Simulation summary

| Compound | Space group | Method | Result |
|---|---|---|---|
| C5H4O4N2 | P21 | r²SCAN+rVV10 shifted to the HSE06 gap | refractive index at 589 nm (at 10° from a) 2.02; refractive index at 589 nm (at 14° from c) 2.20; refractive index at 589 nm (along b) 2.37 |
| Au2O7Te2 | Pba2 | r²SCAN+rVV10 shifted to the HSE06 gap | refractive index at 589 nm (along a) 2.47; refractive index at 589 nm (along b) 2.50; refractive index at 589 nm (along c) 2.30 |
| NpMnLiS4 | C2/c | r²SCAN shifted to the HSE06 gap | refractive index at 589 nm (at 3° from c) 1.86; refractive index at 589 nm (along b) 2.57; refractive index at 589 nm (nearly perpendicular to the bc plane) 2.56 |
| Ge3SiTe4 | Pmn21 | r²SCAN+rVV10 shifted to the HSE06 gap | refractive index at 589 nm (along a) 2.47; refractive index at 589 nm (along b) 3.22; refractive index at 589 nm (along c) 6.45 |
| MnCa3Cl8 | R-3m | r²SCAN+U+rVV10 shifted to the HSE06 gap | refractive index at 589 nm (across c) 1.74; refractive index at 589 nm (along c) 1.70 |
| TlC4O2F2 | P-1 | r²SCAN shifted to the HSE06 gap | refractive index at 589 nm (nearly perpendicular to the bc plane) 1.73; refractive index at 589 nm (at 14° from b) 1.98; refractive index at 589 nm (at 29° from c) 2.03 |
| MnFe2Sb2P6O24 | R-3 | r²SCAN+U shifted to the HSE06 gap | refractive index at 589 nm (across c) 1.73; refractive index at 589 nm (along c) 1.75 |
| AuScSe2 | R-3m | r²SCAN+rVV10 shifted to the HSE06 gap | refractive index at 589 nm (across c) 2.94; refractive index at 589 nm (along c) 3.28 |
| TaBaCsS4 | P21/m | r²SCAN+rVV10 shifted to the HSE06 gap | refractive index at 589 nm (nearly perpendicular to the ab plane) 2.18; refractive index at 589 nm (along b) 2.21; refractive index at 589 nm (at 7° from a) 2.24 |
| Na2CuF6 | P21/c | r²SCAN shifted to the HSE06 gap | refractive index at 589 nm (at 12° from a) 1.78; refractive index at 589 nm (along b) 1.82; refractive index at 589 nm (at 19° from c) 1.94 |
| Th2Cu3K3S7 | Cmcm | r²SCAN shifted to the HSE06 gap | refractive index at 589 nm (along a) 2.52; refractive index at 589 nm (along b) 2.28; refractive index at 589 nm (along c) 2.56 |
| TlAgC2O6 | R-3 | r²SCAN shifted to the HSE06 gap | refractive index at 589 nm (across c) 2.15; refractive index at 589 nm (along c) 1.89 |
| SnAgF6 | P-1 | r²SCAN shifted to the HSE06 gap | refractive index at 589 nm (at 57° from b) 1.52; refractive index at 589 nm (at 29° from a) 1.65; refractive index at 589 nm (at 21° from c) 1.68 |
| PuCoAc2O8 | P-1 | r²SCAN+U shifted to the HSE06 gap | refractive index at 589 nm (at 38° from a) 2.14; refractive index at 589 nm (at 50° from b) 2.49; refractive index at 589 nm (at 28° from c) 2.54 |
| WMnLaSrO6 | I-4 | r²SCAN+U shifted to the HSE06 gap | refractive index at 589 nm (across c) 2.34; refractive index at 589 nm (along c) 2.46 |
| Ag3AsF8 | C222 | r²SCAN+rVV10 shifted to the HSE06 gap | refractive index at 589 nm (along a) 1.61; refractive index at 589 nm (along b) 1.61; refractive index at 589 nm (along c) 1.63 |
| PuCs2O2F4 | C2/m | r²SCAN shifted to the HSE06 gap | refractive index at 589 nm (at 36° from c) 1.55; refractive index at 589 nm (along b) 1.57; refractive index at 589 nm (at 37° from a) 1.74 |
| Sn2OClF | Cmme | r²SCAN shifted to the HSE06 gap | refractive index at 589 nm (along a) 2.37; refractive index at 589 nm (along b) 2.42; refractive index at 589 nm (along c) 2.34 |
| BiScB2O6 | R-3 | r²SCAN shifted to the HSE06 gap + spin-orbit coupling | refractive index at 589 nm (across c) 2.10; refractive index at 589 nm (along c) 2.02 |
| LiY2AgTe4 | P2/m | r²SCAN+rVV10 shifted to the HSE06 gap | refractive index at 589 nm (perpendicular to the bc plane) 3.24; refractive index at 589 nm (along b) 3.49; refractive index at 589 nm (along c) 3.49 |
| BiAg2RbCl6 | R3 | r²SCAN+rVV10 shifted to the HSE06 gap | refractive index at 589 nm (across c) 1.99; refractive index at 589 nm (along c) 1.97 |
| PaPb2Br8 | C2/m | r²SCAN+rVV10 shifted to the HSE06 gap | refractive index at 589 nm (along b) 1.95; refractive index at 589 nm (nearly perpendicular to the bc plane) 2.03; refractive index at 589 nm (at 3° from c) 2.08 |
| CeTl2P2S7 | P21/c | r²SCAN+rVV10 shifted to the HSE06 gap | refractive index at 589 nm (at 17° from c) 2.24; refractive index at 589 nm (along b) 2.32; refractive index at 589 nm (at 35° from a) 2.35 |
| FeCo3Sr6O12 | C2 | r²SCAN+U shifted to the HSE06 gap | refractive index at 589 nm (at 35° from a) 2.07; refractive index at 589 nm (along b) 2.08; refractive index at 589 nm (at 41° from c) 2.34 |